DFT results

At the HSE06+SOC level, holes in YCu2ScO4 (space group P-3m1) shows a Seebeck coefficient at 300 K and a carrier concentration of 1e+18 cm⁻³ of 773 μV/K, a Seebeck coefficient at 300 K and a carrier concentration of 1e+19 cm⁻³ of 575 μV/K, a Seebeck coefficient at 300 K and a carrier concentration of 1e+20 cm⁻³ of 377 μV/K and a Seebeck coefficient at 300 K and a carrier concentration of 1e+21 cm⁻³ of 184 μV/K.